Calculated properties

compound & space group & system & method & remark & energy of cleavage [J/m^2] \\
\hline
AlAsSSi & P3m1, trigonal & isolated sheet, 2 layers & r2SCAN+D4+SOC & - & 0.24 \\
HfS$_2$Se$_2$V & C2/m, monoclinic & isolated sheet, 2 layers & rVV10 & - & 0.45 \\
orthorhombic Sb2Se3 & Pnma & sheet, 1 layer & PET-OMAD-S+D3(BJ) (machine-learned potential) & - & 0.90 \\
In$_2$SSe & P6$_3$mc, hexagonal & isolated sheet, 1 layer & HSE06+D3 & - & 0.19 \\
NbTe2 & P-6m2 & sheet, 2 layers & r2SCAN+D3(BJ) & - & 0.51 \\
CdSn2I6 & C2/m & sheet, 1 layer & PET-OMAD-S+D3(BJ) (machine-learned potential) & - & 0.33 \\
RuTlOCl4 & C2/m & sheet, 1 layer & rVV10 & doubtful & 0.37 \\
ZrSe2 & P63mc & sheet, 2 layers & HSE06+D3 & - & 0.24 \\